Calculated properties

At the G0W0 with spin-orbit coupling level, bismuth oxide in P-42_1c shows a calculated band-gap energy of 2.77 eV. Experimentally, it has a band gap of 2.58 eV (β, tetragonal).